Calculated properties

[HSE06] V5Mo7 (C2/m): DOS within ~0.4 eV of EF = 0.563 states/eV per atom
[r2SCAN] CuAlSeS (P-4): calculated E_gap = 1.94 eV
[r2SCAN+D3(BJ)] ordered Hf0.5Zr0.5Se1.5Te0.5 (Pm): calculated highest occupied to lowest unoccupied eigenvalue gap = 0.000 eV
[rVV10] WCl3Br (C2/m), substitutional tellurium on the bromine site, 1 of 6 replaced: substitution energy E_sub = 1.63 eV